Ru2CoPtNi2 (P4mm) (same cell size and shape as Fe2CoPtNi2) was studied in HSE, where its net spin moment equals 0.43 μ_B/atom.
TiTcNiAl (F-43m) (same cell size and shape as TiTcPtAl) was studied in GGA-PBEsol, where its net spin moment equals 0.00 μ_B/atom.
Within WC, HfFe2In (P4/mmm) (same cell size and shape as TiFe2In) is found to have a net spin moment of 0.24 μ_B/atom.
MnPd (P4/mmm) was studied in HSE, where its net spin moment equals 0.00 μ_B/atom.